HSE12 predicts that RuNi$_2$Pt$_2$Pd intermetallic (I$\bar{4}$m2, #119) (remark: doubtful: the cells may be in different spin or electronic states, so their differences needn't come from the stated change) has a density of states within about 0.4 eV of the Fermi level of 0.338 states/eV per atom.
HSE06 predicts that Ag8PdZnAl2 (P4mm) (middle pair) has a density of states within about 0.4 eV of the Fermi level of 0.243 states/eV per atom.
GFN1-xTB (tight binding) gives a neutral sulfur vacancy ($\mathrm{V_{S}}$) (site 1 of 2) in Pt$_3$TeS$_2$Se$_3$ (P3m1, #156) (36 atoms/cell) a density of states within about 0.4 eV of the Fermi level of 0.347 states/eV per atom.
HSE06 predicts that a neutral Sb vacancy (site 1 of 2) in a sheet of Sb3Se4 (28-atom cell) has a density of states within about 0.4 eV of the Fermi level of 0.153 states/eV per atom.
HISS predicts that neutral iron on the aluminum site ($\mathrm{Fe_{Al}}$) in ScFe$_4$Ga$_4$Al$_4$ intermetallic (I4/mmm, #139) (26 atoms/cell) has a density of states within about 0.4 eV of the Fermi level of 0.257 states/eV per atom, a spin polarisation near the Fermi level of -19.52 %, a net spin moment of the cell of 22.31 μB and a largest spin moment on one atom of 3.045 μB.
optB88-vdW predicts that Hf2TiMoN2 (Amm2) has a density of states within about 0.4 eV of the Fermi level of 0.550 states/eV per atom.
LDA predicts that Pt$_3$Ni$_5$Ge$_5$Si$_3$ (Cm, #8) has a density of states within about 0.4 eV of the Fermi level of 0.327 states/eV per atom.
r2SCAN gives a neutral strontium vacancy ($\mathrm{V_{Sr}}$) in SrY$_3$Zn$_4$ intermetallic (P4/mmm, #123) (32 atoms/cell) a density of states within about 0.4 eV of the Fermi level of 0.717 states/eV per atom.
PBEsol predicts that neutral interstitial oxygen ($\mathrm{O_{i}}$) in calcium iridium gallium silicide (Ca$_2$Ir$_2$GaSi) (P4mm, #99) (24 atoms/cell) has a density of states within about 0.4 eV of the Fermi level of 0.409 states/eV per atom.
r2SCAN gives HfSeTe (Cm, #8) a density of states within about 0.4 eV of the Fermi level of 0.144 states/eV per atom.
r2SCAN predicts that lanthanum titanium oxide (LaTiO$_3$) (P$\bar{1}$, #2) (remark: doubtful: the average over energy may be far from the value at the Fermi level itself, and can even change the other way) has a density of states within about 0.4 eV of the Fermi level of 0.265 states/eV per atom.
optPBE-vdW gives silver gold tin antimonide (Ag$_3$AuSn$_4$Sb$_4$) (Pc, #7) (remark: doubtful) a density of states within about 0.4 eV of the Fermi level of 0.391 states/eV per atom.